When Nb3 S3 Se1 (P6$_{3}$/m) is calculated with r2SCAN+rVV10, the cell volume per atom is 20.3 Å³/atom. We ran vdW-DF-cx on Sn5Se6 (C2/m) and found that its cell volume per atom is 26.9 Å³/atom.